Within r²SCAN+rVV10, the reaction O-SiMe3* + Al2Me6 → O-Al2Me5* + SiMe4 (inhibitor's displacement; following O-H* + SiMe3(NMe2) → O-SiMe3* + HNMe2; the grafted Si is bonded to one O of the surface) on α-cristobalite SiO2(101) with 4.9 single silanols per nm² (1.63 nm² cell) is found to have a zero-point energy correction to the activation energy from the adsorbed state of -0.03 eV, a zero-point correction to ETS, with the separated reactants as the zero of energy of -0.03 eV, a ZPE contribution to the adsorption energy of the precursor state before reaction of 0.00 eV and a ZPE(separated products) − ZPE(separated reactants) of 0.00 eV.
The etch step (*Si)SiF3 + HF(g) → *SiH + SiF4(g) (HF breaking the last Si-Si back bond; once the site has reacted with 2 F2) on Si(111) with one F bonded to every outermost Si atom (1.15 nm² surface cell) was studied in r²SCAN+rVV10 (remark: an adsorbed atom starts beneath the surface), where its zero-point correction to the activation barrier from the adsorbed state equals -0.11 eV, its ZPE(TS) − ZPE(separated reactants) equals -0.04 eV, its zero-point energy contribution to the adsorption energy prior to reaction equals 0.07 eV and its ZPVE correction to ΔE_rxn (separated products relative to separated reactants) equals 0.02 eV.
Within r²SCAN+rVV10, the reaction H(g) + Cl* → HCl(g) (abstraction by a radical) at a surface Si atom on Si₀.₅Ge₀.₅(001)-2×1 with Cl surface coverage, in-plane lattice constant fixed to that of Si (ε = −2.0%) (2.36 nm² surface cell) (remark: one random arrangement of the alloy) is found to have a zero-point energy correction to the activation energy from the adsorbed state of 0.00 eV, a zero-point correction to ETS, with the separated reactants as the zero of energy of 0.02 eV, a ZPE contribution to the adsorption energy of the precursor state before reaction of 0.02 eV and a ZPE(separated products) − ZPE(separated reactants) of 0.14 eV.